r2SCAN run on GaAl₅P₃As₃ (Pm), neutral antisite P on the As sublattice (site 2 of 3), cell size N_atoms = 24 finished: mean outward NN displacement Δr around the defect = -0.051 Å, maximum atomic displacement in the host lattice = 0.062 Å
r2SCAN run on ScPd₅Sb (P4/mmm), neutral Pd-site vacancy (12-fold site), cell size N_atoms = 28 finished: mean outward NN displacement Δr around the defect = -0.026 Å, maximum atomic displacement in the host lattice = 0.032 Å
r2SCAN run on Si₈Ge₃Sn₅ (P1), neutral Si-site vacancy (site 1 of 8), cell size N_atoms = 32 finished: mean outward NN displacement Δr around the defect = -0.440 Å, maximum atomic displacement in the host lattice = 1.868 Å
r2SCAN run on In4TeS3 (Pm), neutral S vacancy (site 2 of 3), 32-atom cell finished: mean outward NN displacement Δr around the defect = -0.142 Å, maximum atomic displacement in the host lattice = 0.491 Å